Computed values

DFT-PBEsol predicts that ZrS2 (Pca21) has a lattice constant a of 6.376 Å, a lattice constant b of 6.014 Å, a lattice constant c of 6.084 Å, a density of 4.423 g/cm³, a mean distance to the nearest neighbour of 2.514 Å and a mean distance from Zr to its 7 nearest neighbours of 2.604 Å. Experimentally, ZrS2 (C6 (CdI2 type), P-3m1) has a density of 3.87 g/cm³ (298 K).

DFT (LDA) predicts that neutral C in an interstitial position in Pd (27-atom host supercell, chemical potentials taken from the elemental phases) has a formation energy of 0.57 eV.

DFT-PBE gives the (100) surface of TeSe (C2) (22.0 Å film) a mean distance to the nearest neighbour of 2.580 Å, a distance between the film's outermost nuclei of 20.32 Å and a shortest distance between two atoms of 2.467 Å.

PBE0 predicts that α-AlF3 (R-3c) has a calculated band gap of 10.71 eV. Measurements on it find a band gap of 11.0 eV (approximate value).